First-principles data

Ca2Pt3GaAl4 (No. 115)
functional: DFT-r2SCAN
formation energy per atom: -0.9 eV per atom

CoMn2V3(PO4)6 (No. 1)
functional: r2SCAN+U
first-neighbor distance r(P–O): 1.48 angstrom
first-neighbor distance r(V–O): 1.84 angstrom
first-neighbor distance r(Co–O): 1.98 angstrom
first-neighbor distance r(Mn–O): 2.15 angstrom